r2SCAN meta-GGA predicts that Zr3HfO8 (space group Pmm2, no. 25) (remark: doubtful) has a hole mass (harmonic mean over directions) of 1.598 m_e. r2SCAN0 gives BiSbTe3 (space group R3m, no. 160) a calculated smallest direct gap of 0.903 eV. DFT (PBEsol) predicts that Si3C2Ge (space group I-4m2, no. 119) ((001) in-plane biaxial strain of -3%) has a lattice constant a of 3.155 Å, a lattice constant c of 15.22 Å, a density of 3.966 g/cm³, a mean distance to the nearest neighbour of 1.960 Å, a shortest distance from Si to its first shell of neighbours of 1.882 Å and a longest distance from Si to its first shell of neighbours of 1.903 Å. DFT (PBEsol) predicts that manganese arsenide (MnAs) (space group Pnma, no. 62) has a density of states within about 0.2 eV of the Fermi level of 0.533 states/eV per atom, a spin polarisation near the Fermi level of -44.21 % and a largest spin moment on one atom of 1.668 μB. In experiments on MnAs (P63/mmc), the ordered moment is 2.7 μB (powder, for Mn, 293 K, form factor extrapolated to H = 0, neutron diffraction). SevenNet-l3i5 (machine-learned potential) predicts that B2 AuLu (space group Pm-3m) (remark: without LO-TO splitting) has a top optical phonon of 69 cm-1. LAK predicts that Mo2SeTe3 (space group P3m1, no. 156) has a calculated smallest direct gap of 0.950 eV. DFT (PBE) gives fluorite-type platinum dialuminide (space group Fm-3m, no. 225) an elastic constant C44 of 44.61 GPa, a Drude plasma energy (mean over directions) of 7.877 eV, a resistivity times mean free path, ρλ (mean over directions) of 8.361 10⁻¹⁶ Ω m², a Poisson's ratio (Hill average) of 0.363, a longitudinal speed of sound in a polycrystal of 4.809 km/s and a transverse speed of sound in a polycrystal of 2.228 km/s. PET-OMat-S (machine-learned potential) gives niobium pentachloride (NbCl5) (space group Immm, no. 71) (remark: doubtful: it includes the strain energy of another functional's geometry) an energy of formation of -1.01 eV/atom. Experimentally, NbCl5 (C2/m) has a formation enthalpy of -787 kJ/mol (298 K). DFT-LDA gives SnGeO2 (space group Pmn21, no. 31) (remark: doubtful: it includes the strain energy of another functional's geometry) an energy of formation of -1.37 eV/atom. SevenNet-l3i5 (machine-learned potential) gives PbGeSiO6 (space group P2) a volume of 18.3 Å³/atom. DFT (PBEsol) gives 3C-gallium phosphide (+2% biaxial strain in (110), no Poisson relaxation) a mean distance to the nearest neighbour of 2.377 Å, a shortest distance from Ga to its first shell of neighbours of 2.377 Å and a longest distance from Ga to its first shell of neighbours of 2.393 Å. GW (G₀W₀@PBE) gives InAlN2 (space group P3m1) (+1% uniaxial strain along [0001]) a calculated smallest direct gap of 1.639 eV. Experimentally, Al0.5In0.5N (alloy, wurtzite, P63mc) has an optical gap of 2.56 eV (film, sputtered on sapphire, degenerate n-type 10^20-10^21 cm-3, Burstein-Moss shifted). DFT (PBEsol) predicts that YMg3Si2 (space group P6/mmm, no. 191) (at p = 1 GPa) has a density of states within about 0.2 eV of the Fermi level of 0.452 states/eV per atom. DFT-LDA predicts that Cs2HF (space group R-3m, no. 166) (uniaxial [0001] strain of -1.2%) (remark: doubtful) has a lowest optical phonon at the zone centre (negative if imaginary) of 48.50 cm⁻¹. SevenNet-0 (machine-learned potential) predicts that PtIr2CoSi4 (space group Pm) has a lowest optical phonon at the zone centre (negative if imaginary) of 66.49 cm⁻¹. PET-OMat-S (machine-learned potential) gives AgY2Ge2 (space group P4/mbm, no. 127) a volume of 21.9 Å³/atom. MACE-MPA-0+D3(BJ) (machine-learned potential) predicts that BaYbPI (space group R3m, no. 160) (remark: without LO-TO splitting) has a top optical phonon of 232 cm-1. GFN1-xTB (tight binding) gives Si2GeN4 (space group P21/m) (+2% uniaxial strain along [100], other dimensions held) a hole mass (harmonic mean over directions) of 2.084 m_e, an energy relative to the unstrained cell of 3.706 meV/atom and a uniaxial stress, positive in tension of 4.963 GPa. DFT (PBE) gives Ni4GeSi3 (space group R3, no. 146) a density of states within about 0.2 eV of the Fermi level of 0.338 states/eV per atom. r2SCAN meta-GGA gives a free-standing 2D crystal of indium monosulfide (InS) (uniaxial strain of +2.4% parallel to the shortest primitive vector, no Poisson relaxation) a mean electron mass of 0.25 m_e. PET-MAD-S 1.6 (machine-learned potential) gives W2MoO9 (space group Cmmm, no. 65) (uniaxial [010] strain of -1%) an energy relative to the unstrained cell of 1.628 meV/atom and a uniaxial stress, positive in tension of -3.551 GPa. DFT (PBEsol) predicts that YGa2AlO6 (space group Cm) has a mean distance from the Y site to its 6 nearest neighbours of 2.214 Å. PBE+D3(BJ) gives In2Ga2SSe3 (space group P3m1) (+2% biaxial strain in the (0001) plane) an energy relative to the unstrained cell of 5.445 meV/atom and a mean in-plane stress, positive in tension of 1.613 GPa. DFT-LDA predicts that GaB3As2Sb2 (space group P3m1) (at 12 GPa) has a density of states within about 0.2 eV of the Fermi level of 0.069 states/eV per atom.